MgSc3Ni2 (P4/mmm), (110) surface, 4.4 Å film by HSE (remark: doubtful: it includes the strain energy of another functional's geometry) -> specific surface energy 1.15 J/m²
AlCr3Y2 (R-3m) by DFT-LDA -> calculated energy gap 0.00 eV